DFT results

Q: What does HSE give for a Li–S defect pair (Li_Zn–S_O) in B4 zinc(II) oxide (remark: Li_Zn–S_O(+5) can rearrange into a lower defect; Li_Zn–S_O(+5) may not be converged; Li_Zn–S_O(+3) has rearranged away from the named sites; Li_Zn–S_O(+3) may not be converged)?
A: The (+5/+3) level relative to the valence band maximum is 0.26 eV and the (+5/+3) level's depth below the conduction band minimum is 2.27 eV.

Task: estimate the r2SCAN with HSE06 band edges result for Al on Mg's site in Mg2Pt3O8 [C2/m].
Answer: (+1/0) level relative to the valence band maximum 1.90 eV, (+1/0) level's depth below the conduction band minimum 1.14 eV, (0/-1) level relative to the valence band maximum 2.34 eV and (0/-1) level's depth below the conduction band minimum 0.70 eV

Q: What does HSE give for a Ga-site vacancy (V_Ga) in alpha-gallium germanium telluride (remark: further charges may be stable)?
A: The (0/-1) level relative to the valence band maximum is 0.03 eV, the (0/-1) level's depth below the conduction band minimum is 0.87 eV, the (-1/-3) level relative to the valence band maximum is 0.80 eV and the (-1/-3) level's depth below the conduction band minimum is 0.10 eV.

Task: estimate the r2SCAN with HSE06 band edges result for H at an interstitial site (H_i) in Co5Ta4As5 [I-4, No. 82].
Answer: (+1/-1) level relative to the valence band maximum 1.63 eV and (+1/-1) level's depth below the conduction band minimum 0.26 eV

Q: What does r2SCAN with HSE06 band edges give for a substitutional N impurity at the O site (N_O) in MgTeO4 [P2/c, No. 13] (at (x, y, z) = (0.28, 0.4, 0.07), Wyckoff 4g) (remark: further charges may be stable)?
A: The (0/-1) level relative to the valence band maximum is 2.40 eV and the (0/-1) level's depth below the conduction band minimum is 1.22 eV.

Task: estimate the r2SCAN+rVV10 with HSE06 band edges result for a substitutional Ni impurity at the Ge site (Ni_Ge) in orthorhombic germanium monosulfide (remark: further charges may be stable).
Answer: (0/-1) level relative to the valence band maximum 0.95 eV, (0/-1) level's depth below the conduction band minimum 0.74 eV, (-1/-3) level relative to the valence band maximum 1.25 eV and (-1/-3) level's depth below the conduction band minimum 0.44 eV

Task: estimate the r²SCAN result for a Ge–Li defect pair (Ge_Al–Li_Al) in 2H-aluminum nitride.
Answer: (+1/0) level relative to the valence band maximum 0.19 eV and (0/-1) level relative to the valence band maximum 0.88 eV

Task: estimate the r2SCAN+rVV10 with HSE06 band edges result for a Te-site vacancy (V_Te) in molybdenum ditelluride [P-6m2, No. 187] (2h site at (1/3, 2/3, 0.06)).
Answer: (0/-1) level relative to the valence band maximum 0.85 eV, (0/-1) level's depth below the conduction band minimum 0.43 eV, (-1/-2) level relative to the valence band maximum 1.07 eV and (-1/-2) level's depth below the conduction band minimum 0.20 eV

Q: What does DD-RSH-CAM give for an O-site vacancy (V_O) in scandium oxysulfide [P63/mmc, No. 194] (remark: further charges may be stable)?
A: The (+2/+1) level relative to the valence band maximum is 1.96 eV, the (+2/+1) level's depth below the conduction band minimum is 1.84 eV, the (+1/0) level relative to the valence band maximum is 2.49 eV and the (+1/0) level's depth below the conduction band minimum is 1.31 eV.

Task: estimate the DD-RSH-CAM result for interstitial O in Sr2Ge3O8 [C2/m].
Answer: (+2/+1) level relative to the valence band maximum 1.95 eV, (+2/+1) level's depth below the conduction band minimum 4.53 eV, (+1/0) level relative to the valence band maximum 2.49 eV, (+1/0) level's depth below the conduction band minimum 3.98 eV, (0/-2) level relative to the valence band maximum 4.34 eV and (0/-2) level's depth below the conduction band minimum 2.13 eV

Q: What does PBE0 give for a F–La defect pair (F_O–La_Hf) in HZO [Pc, No. 7] (long-range-ordered alloy)?
A: The (+1/0) level relative to the valence band maximum is 0.96 eV, the (0/-1) level relative to the valence band maximum is 5.66 eV and the (-1/-2) level relative to the valence band maximum is 5.67 eV.

Task: estimate the HSE result for a substitutional Nd impurity at the Ba site (Nd_Ba) in MgBa4Si2N6 [Fddd, No. 70] (at (x, y, z) = (0.12, 0.12, 0.29), Wyckoff 16g) (remark: further charges may be stable; 4f levels left out).
Answer: (+1/0) level relative to the valence band maximum 2.53 eV and (+1/0) level's depth below the conduction band minimum 0.02 eV

Q: What does DD-RSH-CAM give for an O-site vacancy (V_O) in β-Cs2I4O11 (reduced coordinates (0.4, 0.03, 0.61), position 4e)?
A: The (+2/0) level relative to the valence band maximum is 2.79 eV and the (+2/0) level's depth below the conduction band minimum is 3.08 eV.

Task: estimate the HSE result for Mg on Ga's site next to a vacancy of N in wurtzite GaN [P63mc].
Answer: (+2/0) level relative to the valence band maximum 0.79 eV and (+2/0) level's depth below the conduction band minimum 2.41 eV

Q: What does r2SCAN with HSE06 band edges give for Pr on Ba's site in BaSi7N10 [Pc] (remark: 4f levels left out)?
A: The (-2/-3) level relative to the valence band maximum is 4.81 eV and the (-2/-3) level's depth below the conduction band minimum is 0.46 eV.

Task: estimate the r2SCAN with HSE06 band edges result for Bi vacancy in Bi6Ti3TeO18 [P1] (site 1a at 0.28 0.48 0.61).
Answer: (+1/0) level relative to the valence band maximum 0.70 eV and (+1/0) level's depth below the conduction band minimum 3.05 eV

Q: What does HSE give for As on Ga's site in GaAl2As3 [Cc]?
A: The (+2/+1) level relative to the valence band maximum is 0.65 eV, the (+2/+1) level's depth below the conduction band minimum is 1.43 eV, the (+1/0) level relative to the valence band maximum is 1.05 eV, the (+1/0) level's depth below the conduction band minimum is 1.02 eV, the (0/-1) level relative to the valence band maximum is 2.02 eV and the (0/-1) level's depth below the conduction band minimum is 0.06 eV.

Q: What does HSE give for a Mg–Sn defect pair (Mg_C–Sn_C) in carbon [Fd-3m, No. 227]?
A: The (-1/-2) level relative to the valence band maximum is 5.17 eV and the (-1/-2) level's depth below the conduction band minimum is 0.13 eV.

Q: What does r2SCAN+rVV10 with HSE06 band edges give for O on Cl's site in C3H4BN2Cl3 [P-1] (site 2i at 0.26 0.25 0.94)?
A: The (+1/0) level relative to the valence band maximum is 0.70 eV, the (+1/0) level's depth below the conduction band minimum is 4.99 eV, the (0/-1) level relative to the valence band maximum is 1.33 eV and the (0/-1) level's depth below the conduction band minimum is 4.36 eV.

Task: estimate the HSE result for a Mg-site vacancy (V_Mg) in ZnCdMg2S4 [I-42m, No. 121].
Answer: (+4/+2) level relative to the valence band maximum 0.13 eV, (+4/+2) level's depth below the conduction band minimum 3.33 eV, (+2/0) level relative to the valence band maximum 1.03 eV, (+2/0) level's depth below the conduction band minimum 2.43 eV, (0/-2) level relative to the valence band maximum 1.58 eV and (0/-2) level's depth below the conduction band minimum 1.88 eV

Task: estimate the r2SCAN+rVV10 with HSE06 band edges result for a Se-on-Te antisite (Se_Te) in skippenite (Bi2TeSe2) (remark: Its formation energy is below zero at every Fermi level, so either the crystal takes up this defect in bulk, or a competing phase that would limit it isn't listed).
Answer: (+2/0) level relative to the valence band maximum 0.06 eV and (+2/0) level's depth below the conduction band minimum 1.13 eV

Task: estimate the PBE0 result for a C–F defect pair (C_O–F_O) in monoclinic hafnium dioxide (remark: at or just beyond a band edge in HSE06).
Answer: (-1/-2) level relative to the valence band maximum 6.21 eV and (-1/-2) level's depth below the conduction band minimum 0.24 eV

Task: estimate the PBE0 result for a Hf–Zn defect pair (Hf_Ga–Zn_Ga) in β-gallia.
Answer: (+1/0) level relative to the valence band maximum 0.96 eV

Task: estimate the r2SCAN+rVV10 with HSE06 band edges result for Br on Se's site in Ba2SiSe4 [P21/m] (site 2e at 0.64 0.25 0.95).
Answer: (+1/0) level relative to the valence band maximum 1.88 eV, (+1/0) level's depth below the conduction band minimum 1.37 eV, (0/-1) level relative to the valence band maximum 2.02 eV and (0/-1) level's depth below the conduction band minimum 1.23 eV

Q: What does HSE give for a Be interstitial (Be_i) in chalcopyrite BeSiAs2 [I-42d, No. 122]?
A: The (+2/+1) level relative to the valence band maximum is 0.78 eV, the (+2/+1) level's depth below the conduction band minimum is 0.88 eV, the (+1/0) level relative to the valence band maximum is 1.17 eV and the (+1/0) level's depth below the conduction band minimum is 0.49 eV.

Q: What does r2SCAN with HSE06 band edges give for a Ca-site vacancy (V_Ca) in orthorhombic dicalcium germanide (Wyckoff position 4c at (0.02, 0.25, 0.18))?
A: The (0/-1) level relative to the valence band maximum is 0.01 eV, the (0/-1) level's depth below the conduction band minimum is 0.73 eV, the (-1/-2) level relative to the valence band maximum is 0.04 eV and the (-1/-2) level's depth below the conduction band minimum is 0.70 eV.

Q: What does r2SCAN+rVV10 with HSE06 band edges give for a substitutional C impurity at the As site (C_As) in chalcopyrite cadmium germanium arsenide [I-42d, No. 122]?
A: The (0/-1) level relative to the valence band maximum is 0.01 eV and the (0/-1) level's depth below the conduction band minimum is 0.51 eV.

Q: What does HSE give for Li on Mg's site in Y2MgSe4 [Fd-3m] (remark: further charges may be stable)?
A: The (0/-1) level relative to the valence band maximum is 0.09 eV and the (0/-1) level's depth below the conduction band minimum is 2.07 eV.

Q: What does HSE give for a F-site vacancy (V_F) in cotunnite-type barium fluoride (Wyckoff position 4c at (0.47, 0.25, 0.83))?
A: The (+1/0) level relative to the valence band maximum is 6.86 eV, the (+1/0) level's depth below the conduction band minimum is 2.25 eV, the (0/-1) level relative to the valence band maximum is 8.12 eV and the (0/-1) level's depth below the conduction band minimum is 1.00 eV.

Q: What does r²SCAN give for a Cl–O defect pair (Cl_O–O_i) in baddeleyite (zirconium oxide) (remark: Cl_O–O_i(+3) has rearranged away from the named sites)?
A: The (+3/+1) level relative to the valence band maximum is 0.41 eV.

Q: What does DD-RSH-CAM give for Pt at an interstitial site (Pt_i) in α-quartz silicon dioxide (remark: further charges may be stable)?
A: The (+3/+2) level relative to the valence band maximum is 1.42 eV, the (+3/+2) level's depth below the conduction band minimum is 9.52 eV, the (+2/+1) level relative to the valence band maximum is 3.33 eV, the (+2/+1) level's depth below the conduction band minimum is 7.61 eV, the (+1/0) level relative to the valence band maximum is 6.18 eV and the (+1/0) level's depth below the conduction band minimum is 4.76 eV.

Q: What does DD-RSH-CAM give for a substitutional Zr impurity at the Bi site (Zr_Bi) in bismuth triselenide [C2/m, No. 12] (4i position, fractional coordinates 0.23, 0, 0.7)?
A: The (+1/0) level relative to the valence band maximum is 0.80 eV and the (+1/0) level's depth below the conduction band minimum is 0.00 eV.